formula & case & functional & remark & areal density of Zr(film)–Ir(electrode) contacts [per nm²] & shortest Zr(film)–Ir(electrode) distance [Å] & average contact length d$_{avg}$ from zirconium in the film to iridium in the electrode [Å] \\
\hline
O-terminated IrO$_2$(100) / ZrO$_2$ (001) (monoclinic, space group P21/c) / O-terminated IrO$_2$(100) capacitor with shorted electrodes & 8 cation planes thick, clamped to the polar phase's lattice, twofold axis a along the polar phase's long axis, rutile IrO2 strained to fit the film, single domain, at the wider of its two interfaces & r²SCAN+rVV10 & not checked against measurements; an electrode reconstructed; the film reconstructed here & 13.8 & 2.75 & 3.30 \\
MFM capacitor at 0 V (ferroelectric: Pca21 Hf$_{0.5}$Zr$_{0.5}$O$_2$ (111), both electrodes: Ir (111)) & 6 cation planes thick, ordered alloy, fcc Ir strained to fit the film, abrupt single-domain model, polarization counted from cubic fluorite, with 1/2 H added for each outermost cation at its top interface, polarized toward the top interface, at the interface that the polarization points away from & r²SCAN+rVV10 & not checked against measurements & 13.3 & 3.05 & 3.38 \\